Computed values

Crystal & Space group & System & Method & Remark & Result \\
\hline
LaNiIn & P-62m & r2SCAN structure & r2SCAN with spin–orbit coupling + Boltzmann transport with a constant mean free path & not checked against measurements & transverse orbital magnetoresistance Δρ/ρ at Bλ = 100 T nm (averaged over three axes) 2.3 %; transverse orbital magnetoresistance Δρ/ρ at Bλ = 1000 T nm (averaged over three axes) 64 %; ordinary (orbital) longitudinal magnetoresistance averaged over three axes at a field–mean-free-path product of 100 T nm 1.2 %; ordinary (orbital) longitudinal magnetoresistance averaged over three axes at a field–mean-free-path product of 1000 T nm 25 % \\
Σ53 (950)[001] symmetric tilt grain boundary in fcc Al & - & - & r2SCAN & not checked against measurements & ideal work of separation referenced to relaxed pristine surfaces 1.64 J m⁻²; work of separation of the perfect crystal along the grain boundary planes 2.31 J m⁻² \\
dissociative electron attachment to gas-phase C$_{3}$H$_{6}$ yielding H⁻ and CH$_{3}$CCH$_{2}$ & - & parent molecule: propene & ωB97M-V//ωB97X-D3(BJ) & not checked against measurements & thermochemical threshold at 0 K 3.80 eV \\
polar orthorhombic (Pca21) HfO2 with Ce on 3.12% of the cation sites & - & stress-free, one quasi-random Hf31CeO64 cell, uniform polarization reversal with the polar and spacer layers swapping roles & r2SCAN & the same calculation in r2SCAN+rVV10 missed its lab check; another path to the same state is lower; real films switch at far lower fields & intrinsic switching field from the maximum slope of the energy path, forward 16.8 MV/cm; intrinsic switching field from the maximum slope of the energy path, backward 16.8 MV/cm \\
pseudomorphic Rh on Au(110) & - & - & rev-vdW-DF2 & the same calculation in r2SCAN+rVV10 missed its lab check on wetting & per-atom energy of deposited monolayer 1 relative to the unstrained bulk metal (negative if the film wets the substrate) 1.24 eV; ΔE$_{f}$ (ML 2) per atom vs. unstrained bulk metal 0.38 eV; formation energy of the first monolayer per unit area, from the bulk metal and the bare substrate 1.65 J m⁻²; E$_{b}$ per atom at 1 ML vs. free atoms (positive = bound) 4.87 eV; energy cost per atom of placing the first monolayer in the second layer, with the substrate's top layer above it -0.43 eV \\
Cl loss from GaFCl⁺ to give GaF⁺ in the gas phase & - & - & ωB97M-V//ωB97X-D3(BJ) & not checked against measurements & E$_{diss}$ at 0 K 3.79 eV \\
the gas-phase dissociative electron attachment e⁻ + HNsBu2 → CH3CH2CH(CH3)NH⁻ + CH3CHCH2CH3 & - & parent molecule: di-sec-butylamine & ωB97M-V//ωB97X-D3(BJ) & not checked against measurements & thermochemical threshold at 0 K 2.67 eV \\
bare NiAl(110) & - & Cl atom (bonded to W, and to Al of the surface; one of 4 alike) of intact adsorbed WCl5, coverage 1.08 per nm² & r2SCAN on r2SCAN+rVV10 geometries & may include a change of magnetic state & Bader charge of Cl with the core hole (hole charge included) -0.09 e; adsorbate Bader electron gain in the core-hole state (overstates charge transfer) 0.62 \\
MoP & P-6m2, #187 & freestanding 4.93 nm (0001) film, 31 atomic layers, both faces Mo-terminated & PBEsol on rescaled r2SCAN geometries & - & Fermi-level DOS per atom 0.465 states/(eV atom) \\
gas-phase ion-pair formation e⁻ + Ni(CO)3(py) → Ni(CO)3⁻ + pyridine⁺ + e⁻ & - & py: pyridine & ωB97M-V//ωB97X-D3(BJ) & not checked against measurements; the double hybrid and the other functionals disagree & thermochemical threshold at 0 K 8.88 eV \\
substitutional Ag at a top-layer Si site of the Si-terminated tetragonal WSi$_{2}$(112) surface & - & - & r2SCAN+rVV10 on rescaled rev-vdW-DF2 geometries & the same calculation in rev-vdW-DF2 missed its lab check on pure metals & substitution energy of Ag for Si relative to bulk Ag and bulk Si 0.70 eV; segregation energy E$_{seg}$ with respect to the same type of site at a depth of 4.4 Å (negative if this site is favoured) -2.47 eV \\
the reaction Ti(CH3CH(CH2)CH3)(N(CH3)2)2Cl* → Ti(N(CH3)2)2Cl* + CH3CH(CH2)CH3* on Al-terminated Al3Ti(110) & - & - & optB88-vdW//rev-vdW-DF2 & the same calculation in rev-vdW-DF2 missed its lab check & reaction barrier measured from the adsorbed reactant 0.53 eV \\
alpha-quartz SiO$_{2}$ & - & complex of an Al-for-Si substitution and an Al-for-Si substitution, charge -1, spin 1/2, about C1 symmetry, nucleus: Si with 4 O at 1.58 to 1.62 Å, 3.92 Å from the atom with the most spin & DD-PBE0 on HSE06 geometries & - & net spin within the atom's Voronoi cell 0.000 electrons \\
perovskite CaTiO$_{3}$ with 2 Ga substituting for Ti and 1 O vacancy per 8 formula units & - & lowest arrangement found, stress-free, space group Pm, pseudocubic axes a ≤ b ≤ c, single domain at 0 K and fixed strain & r2SCAN+rVV10 with PBEsol's Born charges and ε∞ & this method missed its lab check; the cell is polar, so this may be a frozen ferroelectric's response; r2SCAN+rVV10 overestimates undoped CaTiO3's permittivity & relative permittivity ε$_{r}$ in the c direction from the D–E chord between ±1 MV/cm 128; c-axis induced polarization at E = 1 MV/cm 11.24 μC cm⁻²; stored energy density U under an electric field of 1 MV/cm along c 4.65 J/cm³ \\
Re$_{3}$As$_{7}$ & Im-3m, #229 & r2SCAN structure & r2SCAN with spin–orbit coupling & - & ⟨v$_{F}$⟩ 1.44 ×10⁵ m/s \\
InGaZnO$_{4}$ & P2/m, #10 & Y-for-Ga substitution, Ga and Zn ordered in rows, charge 0, atom: Ga with 5 O at 1.86 to 2.20 Å, 4.6 Å from the defect & PBEsol ΔSCF on r2SCAN geometries & such values missed their lab check, which had only other elements & Ga 2p binding energy shift with respect to the pristine bulk -0.08 eV \\